Simulation summary

A gain peak (mostly the antisymmetric N-C stretch of CH3 bonded to N) in the infrared difference spectrum (after less before, reacting groups only, field normal to the surface, 20 cm-1 line width) of the step Ge-H* + Hf(NMe2)4 → Ge-Hf(NMe2)3* + HNMe2 on dimerized Ge(100) slab (2×1 reconstruction, one terminal H per dimer atom) (simulation cell of 1.3 nm²) was studied in r2SCAN+rVV10 (remark: the product may have lower forms), where its harmonic wavenumber equals 1181 cm-1.